When the reaction [C8H17S]* + MoCl5 → Cl* + [C8H17S]MoCl4* at a full inhibitor layer of 1-octanethiol (bound by OctSH → C8H17S* + ½ H2; 5.9 per nm²), less one molecule per cell, on Mo(110) (clean surface) (in-plane cell area 1.54 nm², pressure of the gas 10 Pa) is calculated with transition-state theory on rev-vdW-DF2//r2SCAN+rVV10 (remark: not checked against measurements; each molecule is taken to wait as the bound ion; from a constrained structure, not a true saddle; the rate leaves out the wait in a deeper state, so may be far too fast; the reference layer relaxed to a lower form; the top may be a constrained point on the way into the layer; with estimated vibrations), the log10(k_rev/s⁻¹) at 400 °C is -14.4 and the log10 of the reaction probability at 400 °C is -5.9.
We ran transition-state theory on r2SCAN+rVV10 on the reaction Hf(NEtMe)4 → C12H31HfN4* + H* (by C-H scission; Hf(NEtMe)4 = tetrakis(ethylmethylamido)hafnium) at a full inhibitor layer of butanethiol (bound by BuSH → C4H9* + S* + ½ H2; 2.7 per nm²), less one molecule per cell, on bare W(110) (1.48 nm² cell, gas at 10 Pa) (remark: not checked against measurements; a product has no bond to the surface, and might desorb; with estimated vibrations) and found that its log10(k_rev/s⁻¹) at 250 °C is 11.4.
When the reaction MoF6 → MoF5* + F* at a full inhibitor layer of bis(dimethylamino)dimethylsilane (bound by SiMe2(NMe2)2 + H* → SiC4H12N* + C2H7N; 1.8 per nm²) on amorphous Al₂O₃ with 7.2 OH/nm² (in-plane cell area 1.11 nm², pressure of the gas 10 Pa) is calculated with transition-state theory on HSE06-D3(BJ)//r2SCAN+rVV10 (remark: not checked against measurements; from a constrained structure, not a true saddle; in the adsorbed product the ligand only bridges to the surface; its electronic state is in doubt; one patch of a glass that a learned potential made; other bonds change too; the slab has a lower form; the top may be a constrained point on the way into the layer; with estimated vibrations), the log10(k_rev/s⁻¹) at 400 °C is -3.1.
We ran transition-state theory on HSE06-D3(BJ)//r2SCAN+rVV10 on the reaction O-H* + Hf(NMe2)4 → O-Hf(NMe2)3* + HNMe2 (Hf(NMe2)4 = tetrakis(dimethylamido)hafnium) at a full inhibitor layer of iodoethane (bound by EtI → C2H5* + I*; 1.7 per nm²) on amorphous HfO₂ with 6.7 OH/nm² (in-plane cell area 1.19 nm², pressure of the gas 10 Pa) (remark: not checked against measurements; one patch of a glass that a learned potential made; other bonds change too; with estimated vibrations) and found that its log10(k_rev/s⁻¹) at 250 °C is 9.1, its Arrhenius activation energy for desorption of the gaseous product at 250 °C is 0.80 eV, its log10[k_des(product) (s⁻¹)] at 250 °C is 11.6 and its log10 of the reaction probability at 250 °C is 0.0.
When the reaction [C4H8O3P]H* + RuO4 → [C4H8O3P]ORuO2(OH)* at a full inhibitor layer of butylphosphonic acid (bound by BuPO3H2 → PC4H10O3* + ½ H2; 5.7 per nm²) on Ru(0001) (clean surface) (in-plane cell area 1.57 nm², pressure of the gas 10 Pa) is calculated with transition-state theory on optB88-vdW//r2SCAN+rVV10 (remark: not checked against measurements; each molecule is taken to wait as the bound ion; the reference layer relaxed to a lower form; with estimated vibrations), the log10(k_rev/s⁻¹) at 250 °C is -3.5 and the log10 of the reaction probability at 250 °C is -7.0.
We ran transition-state theory on rev-vdW-DF2//r2SCAN+rVV10 on the reaction Ru(chd)(CO)3 → C9H7O3Ru* + H* (by C-H scission, on the surface's metal atoms; Ru(chd)(CO)3 = tricarbonyl(1,3-cyclohexadiene)ruthenium) at a full inhibitor layer of butanal (bound by butanal → C4H7O* + ½ H2; 5.6 per nm²), less one molecule per cell, on TiN(100) (clean surface) (in-plane cell area 1.78 nm², pressure of the gas 10 Pa) (remark: not checked against measurements; a product has no bond to the surface, and might desorb; its electronic state is in doubt; with estimated vibrations) and found that its log10(k_rev/s⁻¹) at 250 °C is 10.4.